When Pd substituting for Co in La6IrCo (space group R-3) (1 in 4) is calculated with HSE, the average DOS within approximately ±0.4 eV of the Fermi level is 0.898 states/eV per atom.

We ran HSEsol on Cr3Si-type Mo3Sn and found that its average DOS within approximately ±0.4 eV of the Fermi level is 0.460 states/eV per atom.

When Te-site As (As_Te) (site 1 of 3) in ordered Sc2S0.5Te2.5 (space group P-1) (sublattice concentration 1/15) is calculated with OFR2, the average DOS within approximately ±0.4 eV of the Fermi level is 0.271 states/eV per atom.

When RuIr3 (space group P4/mmm) is calculated with SG4, the average DOS within approximately ±0.4 eV of the Fermi level is 0.904 states/eV per atom.

When a neutral native Te interstitial (Te_i) in ZrTaSe2Te2 (space group P-3m1) (supercell of 24 atoms) is calculated with optB88-vdW, the average DOS within approximately ±0.4 eV of the Fermi level is 0.432 states/eV per atom.

We ran HISS on Nb-site Mn (Mn_Nb) in Hf2NbWC4 (space group P-1) (sublattice concentration 1/4) and found that its average DOS within approximately ±0.4 eV of the Fermi level is 0.227 states/eV per atom, its degree of spin polarisation around EF is 1.79 %, its net spin magnetization integrated over the cell is 4.081 μB and its maximum local spin moment is 3.881 μB.

When Si-site P (P_Si) (site 9 of 11) in Ge4Si11C (space group Pm) (sublattice concentration 1/22) is calculated with HSE, the average DOS within approximately ±0.4 eV of the Fermi level is 0.098 states/eV per atom.

When Co substituting for Fe in ScFeGe (space group P4/nmm) (1 in 8) is calculated with GGA-PBEsol, the average DOS within approximately ±0.4 eV of the Fermi level is 0.963 states/eV per atom, the degree of spin polarisation around EF is -31.81 %, the net spin magnetization integrated over the cell is 7.223 μB and the maximum local spin moment is 1.486 μB.